MgCuZn11 (C2/m, monoclinic) was studied in r²SCAN, where its elastic constant (C11) equals 92.7 GPa, its elastic constant (C12) equals 78.7 GPa, its elastic constant (C13) equals 78.2 GPa, its elastic constant (C22) equals 116 GPa, its elastic constant (C23) equals 84.9 GPa and its elastic constant (C33) equals 117 GPa.

Within HSE06, Ba4GaO (P2_1/m, monoclinic) is found to have a calculated band gap of 0.00 eV.

C7H4Cu2N6 (P2_12_12_1, orthorhombic) was studied in HSE06, where its calculated band gap equals 3.02 eV.

C5H7N3O4 (P-1, triclinic) was studied in r²SCAN+rVV10, where its electron density of states mass equals 12 m_e, its effective density of conduction states at 300 K equals 1e+21 per cm³, its distance to the next conduction band equals 0.00 eV, its hole mass equals 25 m_e, its hole density of states mass equals 21 m_e and its effective density of valence states at 300 K equals 2.4e+21 per cm³.

ytterbium gallium garnet (Yb3Ga5O12) was studied in r²SCAN, where its volume equals 11.3 Å³ per atom.

Within r²SCAN, Mn2Pd3Pt3 (Pmmm, orthorhombic) is found to have an electrons per atom (filled shells, Mn 3d) of 5.4, a band centre from the Fermi level (filled shells, Mn 3d) of -2.99 eV, an electrons per atom (filled shells, Pd 4d) of 9.3, a band centre from the Fermi level (filled shells, Pd 4d) of -2.99 eV, an electrons per atom (filled shells, Pt 5d) of 9.1 and a band centre from the Fermi level (filled shells, Pt 5d) of -3.17 eV.

AgFeS2 (I-42d) was studied in r²SCAN, where its elastic constant (C11) equals 85.9 GPa, its elastic constant (C12) equals 60.9 GPa, its elastic constant (C13) equals 57.8 GPa, its elastic constant (C33) equals 75.2 GPa, its elastic constant (C44) equals 19.4 GPa and its elastic constant (C66) equals 21.7 GPa.

Within r²SCAN, NaRe2O2F6 (C2/m, monoclinic) is found to have a states at the Fermi level per eV per atom of its element (Re 5d) of 0.82, a states at the Fermi level per eV per atom of its element (O 2p) of 0.17 and a states at the Fermi level per eV per atom of its element (F 2p) of 0.035.

ordered Ag2In2.5Ga0.5 (C2/m, monoclinic) was studied in r²SCAN, where its colour CIELAB (L*) equals 93, its colour CIELAB (a*) equals 0.00, its colour CIELAB (b*) equals 1 and its colour CIELAB (C*) equals 1.

Fr2CrAs2 (Ibam, orthorhombic) was studied in r²SCAN+rVV10, where its volume equals 36.7 Å³ per atom.

Within r²SCAN, Eu2SiO4 (P2_1/c, monoclinic) is found to have a mean Bader basin volume (Eu) of 17.8 Å³, a mean Bader basin volume (Si) of 2.8 Å³ and a mean Bader basin volume (O) of 14.6 Å³.

Within r²SCAN, ZrCoNi2 (P4/mmm, tetragonal) is found to have a permittivity at 633 nm (ε1) of 22 and a permittivity at 633 nm (ε2) of 50.

Within r²SCAN+U, PaU2O6 (Immm, orthorhombic) is found to have a net moment of 0.00 μB per atom.

Within r²SCAN+rVV10, Zn2(O2)F4 (Cm, monoclinic) is found to have a volume of 12.6 Å³ per atom.

La3NbO7 (Cmcm) was studied in r²SCAN, where its elastic constant (C44) equals 61.7 GPa, its elastic constant (C55) equals 90.1 GPa and its elastic constant (C66) equals 66.9 GPa.

Within r²SCAN, ordered Ta0.5Nb0.5Ni3 (Pmm2, orthorhombic) is found to have a volume of 12.0 Å³ per atom.

AgSnO(AsO4) (C2/c, monoclinic) was studied in r²SCAN, where its mean Bader basin volume (Ag) equals 18.4 Å³, its mean Bader basin volume (Sn) equals 9.8 Å³, its mean Bader basin volume (As) equals 7.6 Å³ and its mean Bader basin volume (O) equals 13.8 Å³.

Within r²SCAN, Ba4Au3Ge (Pmm2, orthorhombic) is found to have an interband ε2 (3 eV) of 6.2 and an interband ε2 (5 eV) of 6.4.

Within r²SCAN, CaNi2Cu (R3m) is found to have a states at the Fermi level per eV per atom of its element (Ca 3d) of 0.14, a states at the Fermi level per eV per atom of its element (Ni 3d) of 0.64 and a states at the Fermi level per eV per atom of its element (Cu 3d) of 0.12.

SrCuGe2 (Cmcm, orthorhombic) was studied in r²SCAN, where its quadrupole coupling size (Cu) equals 9.01 MHz and its highest NQR line (Cu) equals 5.08 MHz.

Within r²SCAN shifted to the HSE06 gap, Na2MnS3 (C2/m, monoclinic) is found to have a calculated onset above band gap of 0.30 eV, an onset of direct absorption at 10 per μm of 1.78 eV, a direct absorption at 589 nm of 46 per μm and an efficiency of an ideal solar cell 0.5 μm thick by direct absorption of 23.3 %.

Within r²SCAN+U, Li5CrO4 (P2/m) is found to have a net moment of 0.00 μB per atom.

Within r²SCAN+rVV10, Rb2Th2Se5 (Cmce, orthorhombic) is found to have a volume of 30.6 Å³ per atom.

half-Heusler VCoSn (F-43m, cubic) was studied in HSE06, where its calculated band gap equals 1.32 eV.